DFT results

Formula & Symmetry & System & Method & Remark & Result \\
\hline
gallium antimonide & F-43m & in tension along [100], other stresses relaxed & r2SCAN & - & volume change (at 1% tensile strain) 0.4 %; volume change (at 2.5% tensile strain) 1.0 %; volume change (at 5% tensile strain) 2.2 %; volume change (at 7.5% tensile strain) 3.5 %; volume change (at 10% tensile strain) 4.8 %; volume change (at 12.5% tensile strain) 6.3 % \\
scandium trialuminide & Pm-3m & L12 structure, in compression along [111], other stresses relaxed & r2SCAN & - & volume change (at 12% compressive strain) -6.3 % \\
boron arsenide & F-43m & in shear on (111) along [1-10], other stresses relaxed & r2SCAN & - & volume change (at 1.4% shear strain) 0.0 %; volume change (at 3.5% shear strain) 0.0 %; volume change (at 7% shear strain) 0.1 %; volume change (at 10.5% shear strain) 0.1 %; volume change (at 14% shear strain) 0.2 %; volume change (at 17.5% shear strain) 0.1 % \\
beryllium telluride & F-43m & in tension along [100], other stresses relaxed & r2SCAN & - & volume change (at 1% tensile strain) 0.5 %; volume change (at 2.5% tensile strain) 1.2 %; volume change (at 5% tensile strain) 2.4 %; volume change (at 7.5% tensile strain) 3.8 %; volume change (at 10% tensile strain) 5.3 %; volume change (at 12.5% tensile strain) 6.9 % \\
Ti2AlC & P63/mmc & MAX-phase structure, in shear on (10-10) along [-12-10], other stresses relaxed & r2SCAN & - & volume change (at 21% shear strain) 0.7 %; volume change (at 22.8% shear strain) 0.4 %; volume change (at 24.5% shear strain) 0.0 % \\
tin & I4_1/amd & white-tin-type structure, in tension along [001], other stresses relaxed & r2SCAN & - & volume change (at 1% tensile strain) 0.5 %; volume change (at 2.5% tensile strain) 1.2 % \\
WC & P-6m2 & WC-type structure, in tension along [2-1-13], other stresses relaxed & r2SCAN & past the first instability in r2SCAN & volume change (at 15% tensile strain) 9.0 %; volume change (at 17.5% tensile strain) 10.3 %; volume change (at 20% tensile strain) 11.4 % \\
hafnium diboride & P6/mmm & AlB2-type structure, in tension along [0001], other stresses relaxed & r2SCAN & - & volume change (at 30% tensile strain) 22.4 %; volume change (at 32.5% tensile strain) 24.4 %; volume change (at 35% tensile strain) 26.5 %; volume change (at 37.5% tensile strain) 28.5 %; volume change (at 40% tensile strain) 30.5 % \\
ruthenium & Fm-3m & in compression along [110], other stresses relaxed & r2SCAN & past the first instability in r2SCAN & volume change (at 16% compressive strain) -3.2 % \\
germanium telluride & R3m & polar rhombohedral structure, in compression along [10-10], other stresses relaxed & r2SCAN & past the first instability in r2SCAN & volume change (at 20% compressive strain) 3.9 %; volume change (at 21% compressive strain) 3.4 %; volume change (at 21.7% compressive strain) 3.2 %; volume change (at 22% compressive strain) 2.8 %; volume change (at 22.5% compressive strain) 2.4 %; volume change (at 23% compressive strain) 2.1 % \\
ruthenium dioxide & P4_2/mnm & rutile-type structure, in tension along [110], other stresses relaxed & r2SCAN & run without spin, though a magnetic state lies lower at the highest stress; past the peak, where the crystal may have given way; past the first instability in r2SCAN & volume change (at 9.7% tensile strain) 3.3 % \\
MoSi2 & P6222 & C40 structure, in tension along [0001], other stresses relaxed & r2SCAN & treated as a metal, though r2SCAN gives it a small gap & volume change (at 1% tensile strain) 0.5 %; volume change (at 2.5% tensile strain) 1.3 %; volume change (at 5% tensile strain) 2.7 %; volume change (at 7.5% tensile strain) 4.1 %; volume change (at 10% tensile strain) 5.6 %; volume change (at 12.5% tensile strain) 7.2 % \\